* stannite-type SnCdCu2Te4(001) surface: r2SCAN+rVV10 surface energy γ 0.41 J m-2
* Al7Ni4La3(20-3) surface in No. 12, no spin: r2SCAN+rVV10 surface energy γ 1.35 J m-2
* LaPtSn in P-62m, (11-20) surface: DFT-r2SCAN surface energy γ 1.14 J m-2
* epsilon-InSe(10-13) surface: r2SCAN+rVV10 surface energy γ 0.63 J m-2
* Pb2Na2S3(01-15) surface in No. 166: r2SCAN+rVV10 surface energy γ 0.37 J m-2
* AgTlTe(001) surface in No. 62: DFT-r2SCAN surface energy γ 0.28 J m-2
* Ni2Sc3(100) surface in No. 127, no spin: DFT-r2SCAN surface energy γ 1.48 J m-2
* B16BiAs8P7 in I-4, (001) surface: DFT-r2SCAN (remark: may be polar) surface energy γ 1.45 J m-2
* Fe8AsO32P7(001) surface in No. 1: r2SCAN+U surface energy γ 0.64 J m-2
* W2BaO6(112) surface in No. 12: DFT-r2SCAN surface energy γ 0.74 J m-2
* Y2Mo3O12 in Pba2, (110) surface: DFT-r2SCAN (remark: perhaps lowered by a distortion) surface energy γ 0.56 J m-2
* Ti3N2(40-1) surface in No. 12: DFT-r2SCAN surface energy γ 2.12 J m-2